Compound & Space group & Case & Functional & Remark & Result \\
\hline
C$_{8}$H$_{18}$N$_{2}$Se$_{4}$ & C2/m, no. 12 & - & r2SCAN+D3(BJ)-ATM & - & atomic volume 12 Å³ per atom \\
Pb4HgS5 & I4/mmm & - & DFT (r2SCAN) & doubtful: the gap is so narrow that the bands may be inverted & hole conductivity effective mass (directional harmonic mean) 0.260 m_0 \\
CrMoP$_{2}$ & P$\bar{3}$m1, no. 164 & - & HSEsol & - & electronic density of states near the Fermi level (within about 0.4 eV) 0.321 states/eV per atom \\
TaRuCo$_{2}$ & I4/mmm, no. 139 & biaxial ε$_{∥}$ = -0.8%, (001) plane & DFT (r2SCAN) & - & electronic density of states near the Fermi level (within about 0.2 eV) 0.706 states/eV per atom; mean Fermi velocity ⟨v$_{F}$⟩ 3.370 10⁵ m/s; elastic strain energy 2.617 meV atom⁻¹; half-trace of the in-plane stress tensor (compression negative) -4.029 GPa \\
CoFe2Ni5 & Cmmm & - & OFR2 & - & electronic density of states near the Fermi level (within about 0.2 eV) 0.671 states/eV per atom; spin polarisation near the Fermi level -54.71 %; maximum local spin moment 2.833 μ_B \\
Mn8Co10NiPd & I4/mmm & +2.4% biaxial strain in the (001) plane, other dimensions held & DFT (PBEsol) & - & electronic density of states near the Fermi level (within about 0.4 eV) 1.173 states/eV per atom; spin polarisation near the Fermi level 21.23 %; maximum local spin moment 2.787 μ_B; elastic strain energy 17.31 meV atom⁻¹; half-trace of the in-plane stress tensor (compression negative) 9.652 GPa \\
Cr$_{2}$Hf$_{2}$C$_{3}$ & R3m, no. 160 & - & PET-OMat-S (machine-learned potential) & - & formation enthalpy -0.4 eV atom⁻¹ \\
Ag$_{2}$CuF$_{4}$ & Cmce, no. 64 & (001) in-plane biaxial strain of +1%, no out-of-plane cell relaxation & DFT (r2SCAN) & - & average nearest-neighbor distance 2.038 Å; shortest Ag–neighbor distance in the first coordination shell 2.407 Å; maximum first-shell bond length around silver 2.524 Å \\